Simulation summary

cubic carbon (space group Fd-3m), defect pair of a substitutional N impurity and a substitutional Sn impurity (N_{C}–Sn_{C}), charge 0, spin 1/2, about Cs symmetry, nucleus: C with 4 C at 1.53 to 1.54 Å, 3.72 Å from the atom with the most spin, mean of 2 alike / DFT-HSE06 / principal ¹³C hyperfine value (smallest in size): 11.9 MHz / principal ¹³C hyperfine value (middle in size): 12.1 MHz / principal ¹³C hyperfine value (largest in size): 15.8 MHz / core-polarization part of the isotropic ¹³C hyperfine coupling: -0.78 MHz
4H-silicon carbide, defect pair of an Al atom occupying a Si lattice site and a Sc atom occupying a Si lattice site (Al_{Si}–Sc_{Si}), 4H polytype, charge -1, spin 1/2, on the hexagonal site of Si and the quasi-cubic site of Si, about Cs symmetry, nucleus: C with 2 Si at 1.83 Å, 1 Al at 1.99 Å and 1 Sc at 2.14 Å, with the most spin / DFT-HSE06 / principal ¹³C hyperfine value (smallest in size): -0.62 MHz / principal ¹³C hyperfine value (middle in size): -1.35 MHz / principal ¹³C hyperfine value (largest in size): 168 MHz / core-polarization part of the isotropic ¹³C hyperfine coupling: -64.7 MHz
sapphire (aluminum oxide), defect pair of a C atom occupying an O lattice site and a Cl atom occupying an O lattice site (C_{O}–Cl_{O}), charge 0, spin 1/2, about C1 symmetry, nucleus: C with 4 Al at 1.90 to 1.97 Å, part of the defect and with the most spin / DFT-HSE06 / principal ¹³C hyperfine value (smallest in size): -25.5 MHz / principal ¹³C hyperfine value (middle in size): -25.8 MHz / principal ¹³C hyperfine value (largest in size): 170 MHz / core-polarization part of the isotropic ¹³C hyperfine coupling: -72.8 MHz